We ran GGA-PBE on monoclinic ordered Si0.5Ge0.5 [Cm, monoclinic] and found that its ρ is 3.809 g cm⁻³, its average nearest-neighbor distance is 2.398 Å, its a-axis lattice constant is 13.13 Å, its b lattice parameter is 3.959 Å, its lattice parameter c is 5.601 Å and its conventional unit-cell parameter β is 115.2 degrees.
We ran r²SCAN+rVV10 on trigonal As2MnO6 [P-31m, trigonal] and found that its highest spin magnetic moment among all atomic sites is 4.584 Bohr magnetons.